DFT results

| Crystal | Symmetry | Case | Functional | net unpaired spin on all silicon atoms combined [electrons] | net unpaired spin on all technetium atoms combined [electrons] |
|---|---|---|---|---|---|
| diamond cubic silicon | Fd-3m | substitutional Tc impurity (Tc_Si), charge 0, spin 1/2, about D2d symmetry | HSE | 0.02 | 0.98 |